Computed values

MgZnO2 (space group P3m1), (11-20) surface, 9.8 Å film
functional: PBEsol
electron affinity: 3.71 eV

Bi3SbTe6 (space group Cm), sheet, 3 layers
functional: PBEsol+D3
remark: doubtful
electron affinity: 4.39 eV

AlB₃P₄ (space group C2/m, no. 12), 2D sheet, 2-layer slab
functional: optB88-vdW
electron affinity: 5.20 eV

SrCaH4 (space group Pmn21), (100) surface, 5.6 Å film
functional: PBE
electron affinity: 1.18 eV

Pb₂TeS(112̄0) surface (space group R3̄m, no. 166), 8.9 Å thick layer
functional: LDA
electron affinity: 3.91 eV

MgTe(101̄0) surface (space group P6₃mc, no. 186), 11.8 Å thick layer
functional: HSE06@PBE
electron affinity: 3.39 eV

NaAsF₆, thin film exposing the (001) face, approximately 8 Å thick, indexed in the ordered unit cell, with H on the outermost F sites
functional: PBEsol
electron affinity: 2.57 eV

BN, C on the N site in a sheet, doped with 25% carbon
functional: HSE06@PBE
electron affinity: 4.64 eV

BiSbI₆ (space group R3, no. 146), 2D sheet, 1 ML
functional: revPBE+D3
electron affinity: 3.49 eV

Ga2TeSe (space group P3m1), sheet, 2 layers
functional: PBE0@PBE
remark: doubtful
electron affinity: 3.95 eV

SnO₂(101̄0) surface (space group P3₁21, no. 152), 7.6 Å thick layer
functional: PBEsol
electron affinity: 5.59 eV
experimental value: SnO2 (P42/mnm): electron affinity = 4.45 eV

antifluorite Rb₂Se(111) surface (space group Fm3̄m, no. 225), 18.4 Å thick layer
functional: PBE
electron affinity: 1.30 eV